DFT results

In2Y3Al3N8 (Cm) by GGA-PBE => mean bond length between the Y site and its 4 nearest neighbours 2.215 Å
monoclinic In₂YAl₃N₆ (No. 8) by GGA-PBEsol => mean bond length between the Y site and its 4 nearest neighbours 2.190 Å
monoclinic Y₄Ga₃BN₈ (No. 6) by GGA-PBE => mean bond length between the Y site and its 4 nearest neighbours 2.293 Å
monoclinic ScYAl₂N₄ (No. 6) by GGA-PBE => mean bond length between the Y site and its 4 nearest neighbours 2.246 Å
monoclinic YAl₃N₄ (No. 8) by GGA-PBE => mean bond length between the Y site and its 4 nearest neighbours 2.172 Å
In4GaYN6 (Cm) by r²SCAN => mean bond length between the Y site and its 4 nearest neighbours 2.244 Å
monoclinic YGa₃Al₄N₈ (No. 8) by r²SCAN => mean bond length between the Y site and its 4 nearest neighbours 2.157 Å
monoclinic Y₂ScBN₄ (No. 8) by GGA-PBEsol => mean bond length between the Y site and its 4 nearest neighbours 2.264 Å
monoclinic InYAl₄N₆ (No. 8) by GGA-PBEsol => mean bond length between the Y site and its 4 nearest neighbours 2.186 Å